[r2SCAN with half a core hole] a-In-Ga-O (cation ratio In:Ga = 2:1), O atom (of a hydroxyl; neighbours In at 2.26 Å (which has 6 O), In at 2.32 Å (6 O); H at 0.973 Å; 0.97 Å from the defect) at interstitial H (charge +1; as a hydroxyl; nearest metals In at 2.5 Å, Ga at 2.6 Å, In at 2.6 Å, Ga at 2.8 Å and In at 2.8 Å) (remark: such values missed their lab check; a learned potential made the glass): O K-edge XAS onset shift vs. the same atom in the defect-free structure = 1.65 eV, O K-edge absorption centroid shift relative to the same atom without the defect = 1.26 eV
[r²SCAN] amorphous In-Zn oxide (In:Zn = 2:1), In atom (neighbours O at 2.04, 2.14, 2.16, 2.16 and 2.17 Å; nearest metal Zn at 3.18 Å), defect-free, quenched sample 6 (remark: not checked against measurements; a learned potential made the glass): initial-state In 1s binding energy relative to the average for indium in the defect-free film = 0.09 eV
[r2SCAN+rVV10] hydroxylated monoclinic HfO2(-111), with 2.3 terminal OH and 2.3 bridging OH per nm², reaction OH* + EtOH → OEt* + H2O (surface group's replacement), 1.31 nm² cell: zero-point energy correction to the adsorption energy before reaction = 0.06 eV, zero-point energy correction to the reaction energy (separated reactants to separated products) = -0.06 eV
[r²SCAN] non-crystalline In–Ga–Zn oxide with [In]:[Ga]:[Zn] = 3:2:1, O atom (bonded to 2 In, 1 Ga and 1 Zn; 3.39 Å from the defect) at interstitial H (charge +1; as a hydroxyl; nearest metals Ga at 2.4 Å, In at 2.6 Å, Ga at 2.7 Å, Ga at 3.1 Å and Ga at 3.2 Å) (remark: such values missed their lab check; a learned potential made the glass; includes a lasting rearrangement of the glass; the sign means little, as η is near 1): oxygen-17 quadrupolar coupling C_Q = -4.11 MHz, asymmetry parameter η of the electric field gradient tensor = 0.93
[TASK on r2SCAN geometries] InGaZnO4:I (R3m, 2.78% substitution on the O site, [I] = 1.4×10²¹ cm⁻³), layered crystal, Ga and Zn never sharing a layer, neutral dopant supercell, site bonded to 1 Ga and 3 Zn, cell not relaxed after doping (undoped r2SCAN lattice), no spin-orbit (remark: not checked against measurements): electron Fermi energy referenced to the conduction band edge = 1.257 eV
[RPBE//r2SCAN+rVV10] initially bare ZrN(100), after adsorbing 4.8 H per nm², reaction 1/2 H2(g) → H(surface), 0.84 nm² cell (remark: not checked against measurements; a rebuilt layer, which a real surface needn't reach): average ΔE of reaction over the coverage range from zero to the present coverage = 0.12 eV, mean differential reaction energy over the coverage step from 2.4 per nm² to this coverage = 0.22 eV
[r2SCAN + Kubo-Greenwood on PBEsol geometries] amorphous phase of Ir35Ti65, rapidly cooled from the melt, vibrations excluded (remark: this method missed its lab check on glasses; a learned potential made the glass): resistivity at 0 K = 183 micro-ohm cm
[harmonic transition-state theory on rev-vdW-DF2] the reaction Ta(CH3O)5(NH2)* + H* → Ta(CH3O)4(NH2)* + CH3OH* on N-terminated ε-TaN(10-11) (remark: this method missed its lab check on barriers): log10 of the forward reaction rate per site in s⁻¹ at unit coverages and 200 °C = -4.8, log10 of the forward reaction rate per site in s⁻¹ at unit coverages and 300 °C = -1.3, log10 of the forward reaction rate per site in s⁻¹ at unit coverages and 400 °C = 1.1
[rev-vdW-DF2] pristine β-Ga2O3(010), band of the C-H stretch of CH3 bonded to Si (mixed with the antisymmetric C-H stretch of CH3 bonded to N; one mode per cell) at the reacting site after the step SiMe3(NMe2) → SiMe3* + NMe2*, simulation cell of 1.4 nm² (remark: not checked against measurements; the product may have lower forms): infrared intensity per cell for polarization perpendicular to the surface = 0.0 km/mol
[PBEsol on HSE06 geometries] beta-silicon nitride in P6_3/m, interstitial Ir, charge +1, spin 1, about S6 symmetry, nucleus: Ir with 6 N at 2.46 Å and 6 Si at 2.81 Å, part of the defect and with the most spin: ∫(ρ↑ − ρ↓) dV over the atom's Voronoi cell = 1.444 electrons
[harmonic transition-state theory on optB88-vdW//rev-vdW-DF2] reaction ScCp2Cl* → Sc(cyclo[CCHCHCHCH])CpCl* + H* on Al/Sc-terminated Al3Sc(111) precovered with 15.3 Al per nm², A = 2.03 nm² (remark: the same calculation in rev-vdW-DF2 missed its lab check on clean surfaces' barriers; the surface itself rearranges; the layer rearranges into a higher form than its reference, and a lower one may exist; may be too fast, as any rise to the separated fragments isn't counted): log10(k_1/s⁻¹), forward step, T = 200 °C = -2.2, log10(k_1/s⁻¹), forward step, T = 300 °C = 0.4, log10(k_1/s⁻¹), forward step, T = 400 °C = 2.2
[r2SCAN with semicore states] non-crystalline In–Ga–Zn oxide with [In]:[Ga]:[Zn] = 1:3:6, Zn atom (bonded to 4 O at 1.93 to 2.02 Å) (the higher in coupling of 2 such), pristine structure from quench run 5 (remark: such values missed their lab check; a learned potential made the glass): ⁶⁷Zn quadrupole coupling constant (C_Q) = 27.4 MHz
[r2SCAN+rVV10] ZnF2(110) with one added ZnF2 unit, reaction Zn* + 2 F* + PMe3(g) → ZnF2(PMe3)(g) at the added Zn atom (originally bonded to 5 F), 1.65 nm² cell (remark: not checked against measurements): net reaction energy per atom removed = 1.43 eV
[r2SCAN + one-dimensional multiphonon theory with HSE06 coupling] zinc-blende ZnSe in F-43m, Se on Zn's site, net spin 0 μB at charge +2 and 1 μB at charge +1 (remark: a lower electronic state was found; the carrier changes its orbital on the way; one charge would lose its carrier to a band; such values missed their lab check badly, and real capture can be far faster): σ_p (direct multiphonon, 300 K, q = +1) = 4.8e-21 cm²
[DD-RSH-CAM] ordered inverse spinel zinc orthostannate in P4_122, substitutional Co impurity at the Sn site (remark: a charge may not be stable; less sure for a partly filled d or f shell; the host's gap may be too wide; this method missed its lab check): E(+1/0) - E_VBM = 1.76 eV, E_CBM - E(+1/0) = 3.02 eV
[r²SCAN] amorphous In-Ga oxide (In:Ga = 3:1), O atom (bonded to 2 In and 1 Ga; 2.44 Å from the defect) (the higher in coupling of 2 such) at interstitial H (charge -1; as H on metal; nearest metals In at 2.0 Å, In at 2.1 Å, In at 2.1 Å, In at 2.4 Å and In at 4.0 Å) (remark: such values missed their lab check; a learned potential made the glass; usually not the lowest form at this charge): oxygen-17 quadrupolar coupling C_Q = 5.01 MHz, asymmetry parameter η of the electric field gradient tensor = 0.62
[r²SCAN] zinc-blende aluminum arsenide, substitutional Si impurity at the Al site paired with an As vacancy, charge state 0 (remark: such values missed their lab check; one k-point can split like atoms by about 0.3 eV): ΔE_B(As 3d) relative to the perfect crystal (initial state, mean of 3 atoms 3.1 Å from the defect centre) = 0.12 eV, ΔE_B(As 3d) relative to the perfect crystal (initial state, mean of 6 atoms 4.0 Å from the defect centre) = 0.11 eV
[TASK] F-decorated V_N near the interface between SiO2 and the polar GaN surfaces, 3.9 Å deep in GaN, interface 1, Ga-face (0001) GaN/SiO2 (remark: one site in one model; shallow levels aren't counted): most stable defect charge state with the Fermi energy at the valence-band maximum of GaN = 2 e, stable charge state at the CBM of GaN = 0.00 e
[DD-RSH-CAM] zirconium silicate (ZrSiO4) in I4_1/amd, substitutional Li impurity at the Zr site: E(+3/+2) - E_VBM = 0.53 eV, E_CBM - E(+3/+2) = 7.46 eV, E(+2/+1) - E_VBM = 1.44 eV, E_CBM - E(+2/+1) = 6.55 eV, E(+1/−1) - E_VBM = 2.19 eV, E_CBM - E(+1/−1) = 5.80 eV
[r²SCAN] low-density amorphous structure of InGaZnO4 at 4.75 grams per cubic centimetre, Ga atom (neighbours O at 1.88, 1.90 and 1.92 Å; nearest metal Ga at 2.81 Å; 1.78 Å from the defect) with the most spin in its sphere at an O vacancy with two H 3.0 Å away (charge +1; as H2; the missing O was bonded to 1 Ga and 2 Zn; the metals nearest to the vacant site are Ga at 1.8 Å, Zn at 2.6 Å, Zn at 2.8 Å, In at 3.1 Å and Ga at 3.7 Å) (remark: a learned potential made the glass; the structure isn't a minimum in HSE06; this form is never the stable one in HSE06): s contribution to the local spin moment in the PAW sphere = 0.152 electrons, atomic p spin population (PAW sphere) = 0.118 electrons, net spin of d character in the atom's projector augmented-wave sphere = 0.005 electrons
[transition-state theory on HSE06-D3(BJ)//r2SCAN+rVV10] (2×1) Si(100) with one chlorine atom chemisorbed on each atom of the surface dimers, etch step (*Si)2(*SiCl)SiCl + H2O(g) → (*Si)2SiCl(OH) + *SiHCl (H2O breaking the Si-Si dimer bond), in-plane cell area of 1.18 nm² (remark: r2SCAN+rVV10 missed its lab check on barriers): log₁₀[k(25 °C)/s⁻¹] for reaction from the adsorbed complex = -12.3, log₁₀[k(250 °C)/s⁻¹] for reaction from the adsorbed complex = -1.7, log₁₀[k(600 °C)/s⁻¹] for reaction from the adsorbed complex = 3.8
[rev-vdW-DF2] H2* + Cl* → HCl* + H* on Al/Rh-terminated RhAl(110) with a Cl precoverage of 6.9 per nm², A = 1.01 nm²: length of the breaking H-H bond at the TS = 1.28 Å, H-Cl separation at the saddle point for the nascent bond = 1.45 Å, imaginary frequency of the transition state (magnitude, rigid slab) = 222 1/cm, Bader charge on the adsorbate in the transition state (net) = -0.36 e, zero-point energy correction to the forward activation energy = -0.09 eV
[RPBE at r2SCAN's lattice] zinc-blende gallium phosphide, native P interstitial, charge 0, Cs symmetry, local vibrational mode: the highest of 3 found about its light atoms, mainly a stretch of P-P: harmonic wavenumber for a supercell of 64 lattice sites with single-k-point sampling = 521 1/cm
[binary-encounter-Bethe (BEB) theory on G0W0 levels//ωB97X-D3(BJ)] gaseous HfH3(SH), name: trihydrido(sulfanyl)hafnium (remark: not checked against measurements): maximum total ionisation cross section by electron impact = 10.5 Å², electron energy at the ionization cross section maximum = 60 eV